Computed values

With HSE, we obtain for SrCa2(PO4)2 (space group R-3m, No. 166) a computed smallest valence-to-conduction band separation at the same k-point of 7.41 eV, a crystallographic density Dx of 3.84 g/cc and an energy relative to competing phases of 34 meV per atom.